We ran HSE06 ΔSCF on r2SCAN geometries on a Ga atom (with a share of the trapped electrons; neighbours O at 1.96, 1.97, 2.00 and 2.05 Å; nearest metal Ga at 2.50 Å; 1.79 Å from the defect) at an O vacancy (charge 0; the missing O was bonded to 3 Ga; nearest metals Ga at 1.4 Å, Ga at 1.8 Å, Ga at 2.2 Å, Ga at 3.4 Å and Ga at 3.4 Å) in amorphous indium gallium oxide with an atomic In:Ga ratio of 1:5 (remark: not checked against measurements; a learned potential made the glass) and found that its core-level Ga 2p binding-energy shift (relative to its element's mean in the defect-free film) is -0.43 eV. We ran r2SCAN ΔSCF on a Ga atom (with a share of the trapped electrons; neighbours O at 1.88, 1.93 and 1.95 Å; nearest metal Zn at 2.42 Å; 2.78 Å from the defect) at interstitial H (charge -1; as a hydroxyl; nearest metals Ga at 2.4 Å, Ga at 2.6 Å, Ga at 2.8 Å, Ga at 2.9 Å and Ga at 3.1 Å) in amorphous gallium zinc oxide with an atomic Ga:Zn ratio of 2:1 (remark: not checked against measurements; a learned potential made the glass; metals trap two of the electrons; without the cell's charged background, about 0.2 eV higher per unit of positive charge) and found that its core-level Ga 2p binding-energy shift (relative to its element's mean in the defect-free film) is -1.03 eV. We ran r2SCAN ΔSCF on a Ga atom (neighbours O at 1.81, 1.85, 1.88 and 1.92 Å; nearest metal Ga at 2.99 Å; 1.99 Å from the defect) at an O vacancy (charge +2; the missing O was bonded to 3 Ga; nearest metals Ga at 2.0 Å, Ga at 2.2 Å, Ga at 2.6 Å, Ga at 3.1 Å and Ga at 3.4 Å) in amorphous Ga2O3 (a-Ga2O3) (remark: not checked against measurements; a learned potential made the glass; without the cell's charged background, about 0.2 eV higher per unit of positive charge) and found that its core-level Ga 2p binding-energy shift (relative to its element's mean in the defect-free film) is 0.62 eV.